Computed values

transition-state theory on rev-vdW-DF2//r2SCAN+rVV10 gives the reaction Hf(NMe2)4 → C8H23HfN4* + H* (by C-H scission; Hf(NMe2)4 = tetrakis(dimethylamido)hafnium) at a full inhibitor layer of 3-hexyne (bound by hexyne → C6H9* + ½ H2; 3.2 per nm²) on bare Ru(0001) (1.57 nm² cell, gas at 10 Pa) (remark: not checked against measurements; a product has no bond to the surface, and might desorb; with estimated vibrations) a decadic logarithm of the reverse reaction rate constant, k in s⁻¹, at 250 °C of 5.9. transition-state theory on r2SCAN+rVV10 predicts that the reaction Ru(EtCp)(dmpd) → Ru(EtCp)* + dmpd* (Ru(EtCp)(dmpd) = (2,4-dimethylpentadienyl)(ethylcyclopentadienyl)ruthenium) at a full inhibitor layer of acetic acid (bound by AcOH → C2H3O2* + ½ H2; 5.6 per nm²), less one molecule per cell, on TiN(100) (clean surface) (at a gas pressure of 10 Pa, in a 1.78 nm² simulation cell) (remark: not checked against measurements; a product has no bond to the surface, and might desorb; from a constrained structure, not a true saddle; with estimated vibrations) has a decadic logarithm of the reverse reaction rate constant, k in s⁻¹, at 250 °C of -3.0. transition-state theory on r2SCAN+rVV10 predicts that the reaction [C11H19O2]* + RuO4 → [C11H19O2]O2RuO2* at a full inhibitor layer of 2,2,6,6-tetramethyl-3,5-heptanedione (enol) (bound by Hthd + OH* → C11H19O2* + H2O; 1.4 per nm²), less one molecule per cell, on amorphous SiO2 surface with an OH density of 4.1 nm⁻² (at a gas pressure of 10 Pa, in a 1.45 nm² simulation cell) (remark: not checked against measurements; an unconfirmed saddle; one patch of a glass that a learned potential made; other bonds change too; the slab has a lower form; with estimated vibrations) has a decadic logarithm of the reverse reaction rate constant, k in s⁻¹, at 250 °C of 0.1. transition-state theory on rev-vdW-DF2//r2SCAN+rVV10 predicts that the reaction HfCp(NMe2)3 → C11H22HfN3* + H* (by C-H scission; HfCp(NMe2)3 = (cyclopentadienyl)tris(dimethylamido)hafnium) at a full inhibitor layer of pyridine (bound by pyridine → C5H4N* + ½ H2; 4.7 per nm²) on W (110), bare (at a gas pressure of 10 Pa, in a 1.48 nm² simulation cell) (remark: not checked against measurements; a product has no bond to the surface, and might desorb; with estimated vibrations) has a decadic logarithm of the reverse reaction rate constant, k in s⁻¹, at 250 °C of -1.8. transition-state theory on r2SCAN+rVV10 gives the reaction C8H17S* → C8H17* + S* at a full inhibitor layer of 1-octanethiol (bound by OctSH → C8H17S* + ½ H2; 6.1 per nm²) on Cu (111), bare (A = 1.48 nm² per cell) (remark: this method missed its lab check on layers' densities and losses; the products may lie far above their lowest places) a decadic logarithm of the reverse reaction rate constant, k in s⁻¹, at 250 °C of 12.1. transition-state theory on ωB97M-V//r2SCAN+rVV10 predicts that the reaction [C5H7O2]* + HfCp2Me2 → Me* + [C5H7O2]Hf(C5H5)2Me* (HfCp2Me2 = bis(cyclopentadienyl)dimethylhafnium) at a full inhibitor layer of acetylacetone (enol) (bound by Hacac + OH* → C5H7O2* + H2O; 3.3 per nm²), less one molecule per cell, on amorphous HfO2 with 6.7 OH per nm² (1.19 nm² cell, gas at 10 Pa) (remark: not checked against measurements; a product has no bond to the surface, and might desorb; an unconfirmed saddle; one patch of a glass that a learned potential made; with estimated vibrations) has a decadic logarithm of the reverse reaction rate constant, k in s⁻¹, at 250 °C of 5.6. transition-state theory on rev-vdW-DF2//r2SCAN+rVV10 gives the reaction O-H* + Hf(OtBu)4 → O-Hf(OtBu)3* + tBuOH (Hf(OtBu)4 = tetrakis(tert-butoxo)hafnium) on amorphous Al2O3 surface with an OH density of 7.2 nm⁻² (at a gas pressure of 10 Pa, in a 2.22 nm² simulation cell) (remark: this method missed its lab check on sticking probabilities; an approximate top, which may be no true saddle; one patch of a glass that a learned potential made; other bonds change too; the slab has a lower form) a decadic logarithm of the reverse reaction rate constant, k in s⁻¹, at 250 °C of 10.5 and a decadic logarithm of the reaction probability per incident molecule at 250 °C of -0.1. transition-state theory on r2SCAN+rVV10 gives the reaction [C5H7O2]* + Mo(C6H6)2 → [C5H7O2]Mo(C6H6)* + C6H6 at a full inhibitor layer of acetylacetone (enol) (bound by Hacac + NH2* → C5H7O2* + NH3; 3.4 per nm²) on amorphous Si3N4 with 4.3 NH2 and 4.3 NH per nm² (1.16 nm² cell, gas at 10 Pa) (remark: not checked against measurements; from a constrained structure, not a true saddle; its edge-sharing tetrahedra may be unusually reactive; one patch of a glass that a learned potential made; the slab has a lower form; the top may be a constrained point on the way into the layer; with estimated vibrations) a decadic logarithm of the reverse reaction rate constant, k in s⁻¹, at 250 °C of 8.8. transition-state theory on r2SCAN+rVV10 gives the reaction C2H3O* → CH3* + CO* at a full inhibitor layer of acetic acid (bound by AcOH → C2H3O* + O* + ½ H2; 3.9 per nm²) on Mo (110), bare (A = 1.54 nm² per cell) (remark: this method missed its lab check on layers' densities and losses; the products may lie far above their lowest places) a decadic logarithm of the reverse reaction rate constant, k in s⁻¹, at 250 °C of 9.7.